DFT results

At the r2SCAN+rVV10 with HSE06 band edges level, InS(010)/Cs<sub>2</sub>HgO<sub>2</sub>(101) shows a valence band lineup (InS measured from Cs<sub>2</sub>HgO<sub>2</sub>) of -0.77 eV and a conduction band lineup (InS measured from Cs<sub>2</sub>HgO<sub>2</sub>) of -2.29 eV.
At the r2SCAN+rVV10 level, Tl(0001) covered by Pd<sub>13</sub>Te<sub>3</sub>(111) shows an ideal work of separation (W<sub>sep</sub>) of 2.32 J m⁻², a shortest interatomic distance across the interface of 2.70 angstrom and a ΔΦ (Pd<sub>13</sub>Te<sub>3</sub> relative to Tl) of 0.98 eV.
At the r2SCAN+rVV10 level, AgInSe<sub>2</sub>(110) covered by Ni<sub>3</sub>Se<sub>2</sub>(01-12) shows a shortest interatomic distance across the interface of 2.34 angstrom and an interface dipole of 0.05 eV.
At the r2SCAN level, Hf on 3C-SiC(001) shows an interface energy E<sub>int</sub> of 0.45 J m⁻².
According to r2SCAN+rVV10, Os(0001) on a ZrC(110) substrate has an interfacial separation of 1.52 angstrom.
At the r2SCAN level, the LaSn<sub>3</sub>–AlGaN<sub>2</sub>(10-10) interface shows an interface energy E<sub>int</sub> of 0.67 J m⁻².
At the r2SCAN level, Se in place of N at the interface of Pd(001) on GaN(0001) (0.71×10¹⁴ per cm²) (remark: the reference site may not be converged; an idealized interface; this method failed its lab check on Si and Ge) shows a bulk-to-interface segregation energy ΔE<sub>seg</sub> (GaN bulk reference) of -2.15 eV.
At the r2SCAN+rVV10 with HSE06 band edges level, P-3m1 La2O3(0001) on P-1 Bi4O7(010) shows a valence band lineup (La<sub>2</sub>O<sub>3</sub> measured from Bi<sub>4</sub>O<sub>7</sub>) of -0.03 eV and a conduction band lineup (La<sub>2</sub>O<sub>3</sub> measured from Bi<sub>4</sub>O<sub>7</sub>) of 3.16 eV.